Calculated properties

r2SCAN meta-GGA run on amorphous In-Zn-O with In:Zn = 1:1, In atom (with a share of the trapped electrons; neighbours O at 2.25, 2.26, 2.31, 2.33 and 2.50 Å; nearest metal Zn at 3.04 Å; 2.6 Å from the defect) at interstitial H (charge -1; as a hydroxyl; nearest metals In at 2.6 Å, Zn at 2.6 Å, In at 2.6 Å, Zn at 2.7 Å and In at 2.9 Å) (remark: such values missed their lab check, which had only other elements; a learned potential made the glass; it may ionize in a larger cell; metals trap two of the electrons, and in HSE06 such forms are almost never as stable as charge +1) finished: ¹¹⁵In quadrupolar coupling constant C_Q = -160 MHz, quadrupole asymmetry parameter η = 0.80